Computed values

Formula & Space group & Functional & Result & lab value \\
\hline
tetragonal KNi2S2 & I4/mmm & DFT (r2SCAN) & ρ_calc 4.06 g/cc; energy above the convex hull of competing phases 41 meV atom⁻¹; energy of cohesion 3.94 eV per atom; density of states at the Fermi energy 0.58 per eV per atom & - \\
tetragonal Ti2CuIn & I4/mmm & DFT (r2SCAN) & ρ_calc 6.84 g/cc; energy above the convex hull of competing phases 37 meV atom⁻¹; energy of cohesion 4.10 eV per atom; density of states at the Fermi energy 0.40 per eV per atom & - \\
Fe13Co3 & P4/mmm & DFT (r2SCAN) & ρ_calc 8.15 g/cc; energy above the convex hull of competing phases 7 meV atom⁻¹; energy of cohesion 4.77 eV per atom; density of states at the Fermi energy 0.45 per eV per atom & - \\
trigonal Ge2As2Te5 & P-3m1 & r2SCAN+rVV10 & ρ_calc 6.31 g/cc; energy above the convex hull of competing phases 30 meV atom⁻¹; energy of cohesion 2.98 eV per atom & density 6.3 g/cm³ (trigonal, X-ray density) \\
TlMnF6 & P-1 & r2SCAN+U & ρ_calc 5.56 g/cc; energy above the convex hull of competing phases 24 meV atom⁻¹ & - \\
B1 PbSe & - & r2SCAN+rVV10 & ρ_calc 8.21 g/cc; energy above the convex hull of competing phases -358 meV atom⁻¹; energy of cohesion 3.57 eV per atom & density 8.1 g/cm³ (300 K), cohesive energy 523 kJ/mol (heats of formation) \\
tetragonal W5Mn4Ru & P4/mmm & DFT (r2SCAN) & ρ_calc 14.55 g/cc; energy above the convex hull of competing phases 320 meV atom⁻¹; energy of cohesion 5.65 eV per atom; density of states at the Fermi energy 0.78 per eV per atom & - \\
rhombohedral BiScO3 & R3c & r2SCAN+rVV10 & ρ_calc 7.40 g/cc; energy above the convex hull of competing phases 21 meV atom⁻¹; energy of cohesion 5.67 eV per atom & - \\
triclinic Fe8O9 & P-1 & r2SCAN+U & ρ_calc 5.47 g/cc; energy above the convex hull of competing phases 46 meV atom⁻¹ & - \\
orthorhombic Ag2SnSe2S & Cmc2_1 & DFT (r2SCAN) & ρ_calc 5.46 g/cc; energy above the convex hull of competing phases 17 meV atom⁻¹; energy of cohesion 3.13 eV per atom & - \\
Mg2Ti5C3 & R-3m & DFT (PBEsol) & ρ_calc 3.81 g/cc; energy above the convex hull of competing phases 37 meV atom⁻¹; density of states at the Fermi energy 0.59 per eV per atom & - \\
CaCo2B2 & I4/mmm & DFT (r2SCAN) & ρ_calc 4.82 g/cc; energy above the convex hull of competing phases -15 meV atom⁻¹; energy of cohesion 5.13 eV per atom; density of states at the Fermi energy 0.16 per eV per atom & - \\
monoclinic Pt2SnSb3 & Pm & DFT (r2SCAN) & ρ_calc 10.22 g/cc; energy above the convex hull of competing phases -3 meV atom⁻¹; energy of cohesion 4.23 eV per atom; density of states at the Fermi energy 0.23 per eV per atom & - \\
K2NaAlO3 & C2/m & DFT (r2SCAN) & ρ_calc 2.66 g/cc; energy above the convex hull of competing phases 52 meV atom⁻¹; energy of cohesion 4.29 eV per atom & - \\
AlZrTaO6 & P42nm & DFT (r2SCAN) & ρ_calc 6.57 g/cc; energy above the convex hull of competing phases 61 meV atom⁻¹; energy of cohesion 7.12 eV per atom & - \\
TiTaC2 & R-3m & DFT (r2SCAN) & ρ_calc 9.86 g/cc; energy above the convex hull of competing phases 12 meV atom⁻¹; energy of cohesion 7.84 eV per atom; density of states at the Fermi energy 0.28 per eV per atom & - \\
tetragonal PrCoB & P4/nmm & r2SCAN+rVV10 & ρ_calc 6.78 g/cc; energy above the convex hull of competing phases 7 meV atom⁻¹; density of states at the Fermi energy 0.57 per eV per atom & - \\
orthorhombic TaNiPt2 & Pmmn & DFT (r2SCAN) & ρ_calc 18.06 g/cc; energy above the convex hull of competing phases -46 meV atom⁻¹; energy of cohesion 6.69 eV per atom; density of states at the Fermi energy 0.47 per eV per atom & - \\
monoclinic ordered SnTe0.25Se0.75 & Pm & r2SCAN+rVV10 & ρ_calc 6.10 g/cc; energy above the convex hull of competing phases 14 meV atom⁻¹; energy of cohesion 3.47 eV per atom & - \\
orthorhombic Y2HfO5 & Cmcm & DFT (r2SCAN) & ρ_calc 5.84 g/cc; energy above the convex hull of competing phases 50 meV atom⁻¹; energy of cohesion 7.43 eV per atom & - \\
orthorhombic Ta3BC2 & Cmcm & DFT (r2SCAN) & ρ_calc 14.25 g/cc; energy of cohesion 8.30 eV per atom; density of states at the Fermi energy 0.213 per eV per atom & - \\
G-phase Ta6Fe16Si7 & Fm-3m & DFT (r2SCAN) & ρ_calc 9.94 g/cc; energy above the convex hull of competing phases 54 meV atom⁻¹; energy of cohesion 5.66 eV per atom; density of states at the Fermi energy 0.55 per eV per atom & - \\
hexagonal ZrPdPb & P6_3/mmc & r2SCANh & ρ_calc 11.22 g/cc; energy above the convex hull of competing phases 189 meV atom⁻¹ & - \\
monoclinic CaV3O8 & C2/m & r2SCAN+U & ρ_calc 3.34 g/cc; energy above the convex hull of competing phases 18 meV atom⁻¹ & - \\